Computed values

| Crystal | Symmetry | System | Method | Average distance d_avg from Bi to the 8 nearest atoms [Å] | Average distance d_avg from In to the 8 nearest atoms [Å] |
|---|---|---|---|---|---|
| V2BiInO8 | P2/c | SL with (m, n) = (2, 2) | r2SCAN | 2.443 | 2.298 |